Calculations on BaMgGa (space group P4/nmm) (on the lattice of BaMgSi) with vdW-DF3-opt1 yield a density of states within about 0.2 eV of the Fermi level of 0.757 states/eV per atom.

With HSE12s, we obtain for Zr2PdNiCu2In2 (space group P-4m2) a calculated band gap of 0.00 eV.

With r2SCAN, we obtain for VWAl (space group I4mm, no. 107) a lattice constant a of 3.211 Å, a lattice constant c of 8.567 Å, a density of 9.841 g/cm³ and a mean distance to the nearest neighbour of 2.638 Å.

With r2SCAN, we obtain for HfZrCu (space group I4mm, no. 107) a volume of 18.9 Å³ per atom.